- BiKLiRb [#11]: MACE-MPA-0 (machine-learned potential) heat of formation -0.40 eV atom⁻¹